HSE06 run on zinc blende gallium(III) arsenide in #216, platinum atom occupying a gallium lattice site, charge 0, spin 3/2, about Td symmetry, nucleus: As with 4 Ga at 2.45 to 2.46 Å, 6.18 Å from the atom with the most spin, mean of 12 alike (remark: the ground state is unsure; the isotropic part lacks core polarization; in a test radical the isotropic part was over 25% off the all-electron value) finished: ⁷⁵As isotropic hfcc = 14.4 MHz, b(⁷⁵As) (anisotropic hf term, A∥ = a + 2b) = 3.73 MHz